DFT results

| Crystal | Space group | Case | Functional | Remark | Result |
|---|---|---|---|---|---|
| alpha-quartz silica | P3221, trigonal | P_Si-S_O associate, q = +1 | r2SCAN | such values missed their lab check | initial-state O 1s binding-energy shift from the perfect crystal (one atom 3.3 Å from the defect's centre) 1.00 eV; initial-state Si 2p binding-energy shift from the perfect crystal (one atom 3.3 Å from the defect's centre) 1.27 eV; initial-state O 1s binding-energy shift from the perfect crystal (one atom 3.4 Å from the defect's centre) 1.06 eV; initial-state O 1s binding-energy shift from the perfect crystal (one atom 3.5 Å from the defect's centre) 1.01 eV; initial-state O 1s binding-energy shift from the perfect crystal (one atom 3.6 Å from the defect's centre, the lower in value of 2 sorts there) 0.63 eV; initial-state O 1s binding-energy shift from the perfect crystal (one atom 3.6 Å from the defect's centre, the higher in value of 2 sorts there) 0.92 eV |
| monoclinic hafnium oxide | - | Sn_Hf-O_i associate, q = +2 | r2SCAN | such values missed their lab check | initial-state O 1s binding-energy shift from the perfect crystal (mean over 2 atoms 3.0 Å from the defect's centre) 0.31 eV; initial-state O 1s binding-energy shift from the perfect crystal (one atom 3.1 Å from the defect's centre) 0.57 eV; initial-state O 1s binding-energy shift from the perfect crystal (one atom 3.2 Å from the defect's centre) 0.45 eV; initial-state O 1s binding-energy shift from the perfect crystal (one atom 3.3 Å from the defect's centre) 0.36 eV; initial-state O 1s binding-energy shift from the perfect crystal (one atom 3.6 Å from the defect's centre) 0.63 eV; initial-state O 1s binding-energy shift from the perfect crystal (one atom 3.8 Å from the defect's centre) 0.50 eV |